## Cd displaced from its lattice site in AlP at +1% strain
PBEsol with the dimer method results
barrier to recombination: 0.262 eV

## Cd knocked out of InAs at −2.5% strain
PBEsol with the dimer method results
barrier to recombination: 0.461 eV